Simulation summary

Cu2Sn2PBi3 (space group C2, monoclinic) by WC (remark: doubtful: it includes the strain energy of another functional's geometry) => formation energy 0.2 eV/atom
ScInPo2 (space group P-3m1, trigonal) by r2SCAN meta-GGA => density 7.108 g/cm³, mean distance to the nearest neighbour 3.152 Å, lattice constant a 4.331 Å, lattice constant c 8.307 Å, mean distance from the Po site to its 3 nearest neighbours 3.042 Å
MnFe5Al6 (space group P4/mmm, tetragonal), +3.38% shear strain between [110] and [001] by PBEsol+SOC (remark: doubtful) => density of states within about 0.4 eV of the Fermi level 1.082 states/eV per atom, largest spin moment on one atom 2.149 μB, largest orbital moment on one atom, in size 0.045 μB
beta-CsSnBr3, on the lattice of CsPbBr3 by PBEsol+D3 => calculated band gap 0.4 eV
C8H19AlCl2N2 (space group P2_1, monoclinic) by mBJ => electron effective mass 1.86 m_e
NbAg2 (space group Immm, orthorhombic) by revTPSS => density of states within about 0.2 eV of the Fermi level 0.582 states/eV per atom
CoPt2Ni8 (space group C2/m, monoclinic) by PBEsol+DMFT => largest lasting moment of a d shell in the paramagnet 1.466 μB, largest instantaneous moment of a d shell 1.826 μB, mass enhancement of the quasiparticles 2.569
Y2Ti2Rh3 (space group R-3m), on the lattice of Y2Hf2Rh3 by r2SCAN meta-GGA => calculated band gap 0.0 eV